Simulation summary

DFT-r2SCAN predicts that Pt2AuCu5 in I4/mmm has an energy of formation of -0.12 eV per atom.
BLYP gives LaTi2CoIr in No. 63 a density of states within about 0.2 eV of the Fermi level of 0.925 states/eV per atom.